DFT results

DFT (LDA) run on wurtzite AlN with 8.33% Ga and 8.33% Gd on the cation sublattice, stress-free, one quasi-random Al40Ga4Gd4N48 cell (remark: the same calculation in r2SCAN+rVV10 missed its lab check) finished: optical permittivity perpendicular to c = 4.97, optical permittivity along c = 5.10
PBEsol ΔSCF on r2SCAN+rVV10 geometries run on bare NiSi(010), in the setting Pnma, whose b is the shortest axis, Cl atom (in Cl3Si; bonded to Si, and to Ni of the surface) of reacted SiCl4 (split into Cl3Si (on Ni and Si) and Cl (on Si)), coverage 0.89 per nm² (remark: its lab check passed, but had no case like this; the thin slab distorts; the surface is metastable, as it has a lower form; other products may be lower) finished: core-level Cl 2p3/2 binding energy (from the Fermi level, calibrated to one measured line) = 199.51 eV